Calculated properties

Crystal	System	Theory	Remark	Rising-edge energy at 0.25 Mb in the O K-edge absorption spectrum [eV]	Center of gravity of the O K-edge absorption from 528 to 548 eV [eV]	Photon energy hν of the single maximum in the O K-edge photoabsorption cross-section [eV]
amorphous InGaZnO4 (cooled at 3 K/ps)	O atom (neighbours Ga at 1.83 Å (which has 4 O), Zn at 1.91 Å (5 O), In at 2.14 Å (5 O)), defect-free, quenched sample 1, 1 eV broadening, energy scale calibrated to ZnO's measured peak	r2SCAN with a full core hole	such values missed their lab check; a learned potential made the glass	532.25	538.66	534.1